interstitial H near the interface of SiO2 on relaxed Si0.75Ge0.25(001), 5.8 Å into the amorphous SiO2 from interface 2, bonded to 1 O at charge +1, bonded to 1 Si at charge -1
functional: HSE
remark: one site in one model; its depth differs with its charge; this method missed its lab check
(+1/-1) charge transition level above the VBM of Si$_{0.75}$Ge$_{0.25}$: 0.52 eV
trap level (+1/-1) below E$_{C}$ of Si$_{0.75}$Ge$_{0.25}$: 0.49 eV
Fermi level above the amorphous SiO$_{2}$ VBM at which charge states +1 and -1 have equal formation energy: 4.62 eV
conduction band minimum of amorphous SiO$_{2}$ minus the (+1/-1) charge transition level: 2.85 eV

Si vacancy close to the interface between pseudomorphic Si and the underlying Si$_{0.75}$Ge$_{0.25}$(001), 2.0 Å into the Si from interface 1, at a site bonded to 4 Si
functional: HSE
remark: one site in one model; one charge is only metastable; a nearby site is lower; a lower state of another sort isn't counted; this method missed its lab check
(+2/+1) charge transition level above the VBM of Si$_{0.75}$Ge$_{0.25}$: -0.20 eV
trap level (+2/+1) below E$_{C}$ of Si$_{0.75}$Ge$_{0.25}$: 1.21 eV
+2/+1 trap level above the silicon valence band edge: -0.04 eV
E$_{C}$ − E$_{t}$ (+2/+1, Si): 1.02 eV
(+1/0) charge transition level above the VBM of Si$_{0.75}$Ge$_{0.25}$: -0.07 eV
trap level (+1/0) below E$_{C}$ of Si$_{0.75}$Ge$_{0.25}$: 1.08 eV